First-principles data

Compound	Space group	Theory	Result
FeNbO4	I41md	r²SCAN+rVV10	ρ_calc 5.35 g/cm³; signed distance to the hull of all other phases (positive above) 31 meV atom⁻¹; crystal binding energy relative to isolated atoms 6.25 eV/atom
NaB2H8	Fm-3m, no. 225	DFT-r2SCAN	magnetic moment per atom 0.00 μ_B/atom